Computed values

Crystal; Space group; System; Functional; Remark; Result
HfIr2In; I4/mmm; neutral Ir-on-Hf antisite defect (Ir_Hf), 32-atom supercell, referenced to the pure elements; GGA-PBEsol; -; defect formation energy 3.14 eV
MgAuZn2; I4/mmm; -; PET-MAD-S 1.6 (machine-learned potential); -; "shear modulus (Hill average) 22.76 GPa; Young's modulus (Hill average) 62.38 GPa; elastic constant C11 113.9 GPa; elastic constant C12 83.43 GPa; elastic constant C13 64.83 GPa; elastic constant C33 85.98 GPa"
FrNaH2; P4/nmm; (100) surface, 9.0 Å film; HISS; -; ionization energy 4.50 eV
sodium chromate; I-42m; (1 0 0) face, d_slab = 8.3 Å; WC; -; electron affinity 3.82 eV
CdZn3S2Te2; P3m1; -; r2SCAN meta-GGA; -; mean electron mass 0.15 m_e
RbBS3; P21/c; -; GGA-PBEsol; -; energy of formation -0.77 eV/atom
HgGeSb2; I-42d; (1 1 0) face, d_slab = 11.2 Å; r2SCAN meta-GGA; -; electron affinity 4.41 eV
SrAgBi; P63mc; (11-20) face, d_slab = 4.9 Å; GGA-PBEsol; -; surface energy 0.72 J/m2
CaLaAuZn; F-43m; (110) surface, 7.7 Å film; HISS+SOC; -; density of states within about 0.2 eV of the Fermi level 0.708 states/eV per atom
La2Y3LuO9; P3m1; -; r2SCAN meta-GGA; -; "lattice constant a 3.739 Å; lattice constant c 17.79 Å"
NbZn2Ga; P4/mmm; neutral Ga-on-Nb antisite defect (Ga_Nb), periodic cell with 32 atoms; HISS; -; density of states within about 0.4 eV of the Fermi level 0.172 states/eV per atom
AuCu4In; F-43m; In-site Pb (Pb_In), 1/4 substitution; AM05; doubtful: it includes the strain energy of another functional's geometry; substitution energy 0.71 eV